Calculated properties

Compound; Case; Functional; Remark; Work function [eV]
Ta2PdSe6; nanosheet, uniaxial strain of -0.8% in the sheet plane, transverse to the shortest primitive vector; PBEsol; -; 5.1
GeSe2; nanosheet; PW91; -; 5.7
C; nanosheet; HSEsol; doubtful; 4.3
TiSeTe; nanosheet; LDA; -; 5.1
NbSe2; nanosheet, +3% uniaxial strain along the shortest lattice vector, other dimensions fixed; rev-vdW-DF2; -; 5.1
SnIn2Te4; nanosheet, same cell size and shape as SnSc2Te4; r²SCAN+SOC; -; 5.0
WMoO6; nanosheet, +1.2% equibiaxial in-plane strain; PBE; doubtful; 7.9
Nb2S3Se; nanosheet; PBEsol; -; 6.0
RuFeBr6; nanosheet, +0.8% equibiaxial in-plane strain; HSE06; doubtful: this k-mesh is coarse for a metal; 6.0
SnSTe; nanosheet; revPBE+SOC; doubtful; 5.4
Mn2GeO2; nanosheet; PBEsol; -; 4.6
MoReS4; nanosheet; PBEsol; -; 4.4
W2ReS5Se; nanosheet; r²SCAN+rVV10; doubtful; 4.0
PbTiS3; nanosheet; rev-vdW-DF2; doubtful; 6.6
VSn2S6; nanosheet, -1% equibiaxial in-plane strain; PBEsol; doubtful; 5.8
TiGePTe2; nanosheet, +2% equibiaxial in-plane strain; PBEsol+SOC; doubtful; 5.1